Computed values

[detailed balance with unit sticking on RPBE//rev-vdW-DF2] CH3CH(CH3)NH2 adsorbed on Co/Si-terminated CoSi2(110) (remark: the same calculation in rev-vdW-DF2 missed its lab check on binding energies): log10 of the rate constant for desorption in s⁻¹ at 200 °C = 12.1, log10 of the rate constant for desorption in s⁻¹ at 300 °C = 12.9, log10 of the rate constant for desorption in s⁻¹ at 400 °C = 13.4